DFT results

We ran RPBE-D3//r²SCAN+rVV10 on AlMe3 adsorbed on amorphous HfO2 with 6.7 OH per nm² (non-dissociative adsorption, θ = 0.84 nm⁻²) (remark: not checked against measurements; one small patch, and a learned potential made the glass; a bond of the surface opens) and found that its adsorption energy relative to half a TMA dimer in the gas phase is -0.93 eV.
When the aqueous reaction H2O2 + H14Si9 (SMILES [SiH2]1[SiH]2[SiH2][SiH]3[SiH2][SiH]1[SiH2][SiH]3[SiH2]2) → H2O + H14OSi9 (SMILES O1[SiH2][SiH]2[SiH2][SiH]3[SiH2][SiH]1[SiH]([SiH2]2)[SiH2]3) (pure water as a continuum only, non-dissociated solutes at 1 mol/L) is calculated with DLPNO-CCSD(T)/CBS//B3LYP-D4 plus ωB97M-V/SMD solvation (remark: checked against only a few measurements), the reaction free energy at 25 °C is -476.9 kJ mol⁻¹.
When HCl adsorbed on the O-precovered Al-terminated θ-CuAl2(001) surface (13.7 O atoms/nm²) (supercell area of 1.46 nm²) is calculated with r²SCAN+rVV10//rev-vdW-DF2 (remark: the same calculation in rev-vdW-DF2 missed its lab check on clean surfaces; the surface itself rearranges; the layer rearranges into a lower form than its reference; an adsorbed state may be short-lived; the layer has a lower arrangement that the search missed; may include a further rebuilding of the surface; it binds differently on the clean surface), the ΔΔE_ads vs. clean surface (positive = weaker binding) is 0.21 eV.
We ran r²SCAN on HSE06 geometries on a H interstitial next to interstitial N (H_i–N_i) in wurtzite AlN (P63mc, no. 186) (charge -1, spin 1/2, about Cs symmetry, nucleus: Al with 5 N at 1.92 to 1.99 Å, 1.94 Å from the atom with the most spin, mean of 2 alike) (remark: this charge is never the stable one) and found that its ²⁷Al nuclear quadrupole coupling constant (NQCC) is 3.91 MHz and its N↑ − N↓ in the atom's Voronoi cell is 0.003 electrons.
We ran LC-ωPBE-D3(BJ)/SMD//B3LYP-D4 on the aqueous reaction H3PO4 + In(OH)2(OGa(OH)2(H2O))(H2O) → P(O)(OH)2(OIn(OH)2(H2O)) + Ga(OH)3(H2O) (pure water as a continuum only, non-dissociated solutes at 1 mol/L) (remark: checked against only a few measurements) and found that its reaction free energy at 25 °C is -11.0 kJ mol⁻¹.
We ran r²SCAN on r²SCAN+rVV10 geometries on one Ne atom in amorphous SiO2 of ordinary density, built by bond switching (at one cell's bottleneck, in a ring of 7 Si and 7 O atoms, centred 2.41 Å from the nearest atom of the undisturbed glass, closest contact Ne to O 2.49 Å) (remark: the same calculation in r2SCAN+rVV10 missed its lab check on average over such films; the glass is a bond-switching model) and found that its overall permeation barrier along the optimal minimum-energy path (MEP) through the glass, referenced to the isolated gas species is 0.20 eV and its migration energy Em (deepest site to the peak of the lowest-barrier path across the glass) is 0.28 eV.
When an O interstitial (O_i) in Mo (Im-3m, no. 229) (P_H2O = P_H2 = 1 bar, solid solution only, compounds not considered) is calculated with r²SCAN (remark: this method missed its lab check on heats of solution), the log₁₀ solubility of O (O/host atomic ratio) at 100 °C is -28.7, the log₁₀ solubility of O (O/host atomic ratio) at 400 °C is -16.1 and the log₁₀ solubility of O (O/host atomic ratio) at 800 °C is -10.2.
When wurtzite Al0.75Sc0.25N with B on 8.33% of the cation sites ((0001) film at +2% biaxial strain, one quasi-random Al32Sc12B4N48 cell, uniform polarization reversal through the layered hexagonal structure) is calculated with r²SCAN+rVV10, the volume per cation site at the transition state is 20.61 Å^3, the c/a ratio at the transition state is 1.361 and the calculated VBM–CBM gap (at the transition state) is 2.02 eV.
When the reaction Mo((CH3)3CN)2(NH2)* → Mo((CH3)3CN)2(NH)* + H* on Mo/N-terminated β-Mo2N(001) is calculated with harmonic transition-state theory on rev-vdW-DF2 (remark: this method missed its lab check on barriers; the program warned about an electronic state), the 200 °C forward rate constant, log10(k/s⁻¹) is 3.5, the 300 °C forward rate constant, log10(k/s⁻¹) is 5.3, the 400 °C forward rate constant, log10(k/s⁻¹) is 6.6 and the common logarithm of the rate constant of the back reaction in s⁻¹ per site, at 300 °C and unit coverages is 2.8.
When gaseous PtBr⁺ (triplet, cation of: platinum monobromide) is calculated with B2GP-PLYP-D3(BJ)//ωB97X-D3(BJ) (remark: the singlet is spin-contaminated, so the true gap is probably about twice this), the singlet energy relative to the triplet (without ZPE) is 0.14 eV.
We ran GGA-PBEsol on w-AlN:Sc with Sc at 41.7% of cation sites ((0001) film, equibiaxial strain +2%, one SQS realization (Al28Sc20N48), single polarization domain) (remark: not checked against measurements) and found that its elastic constant C11 is 278 GPa, its elastic constant C12 is 157 GPa, its elastic constant C13 is 139 GPa, its elastic constant C33 is 98 GPa and its elastic constant C44 is 121 GPa.
We ran RPBE ΔSCF on r²SCAN+rVV10 geometries on a surface Si atom (bonded to 4 Co and 3 Si, and to Mo of the adsorbate; 1.5 Å below the adsorbate-free surface's top heavy atom) beside intact adsorbed MoO2Cl2 on pristine CoSi2(111) terminated by a complete Si–Co–Si triple layer (surface coverage 0.91 nm⁻²) (remark: its lab check passed, but had no case like this; partly dissociated, with a bond stretched by over 18%) and found that its EB(Si 2p3/2) (EF = 0, calibrated to one experimental line) is 99.56 eV and its Si 2p3/2 core-level shift with respect to the substrate line is 0.07 eV.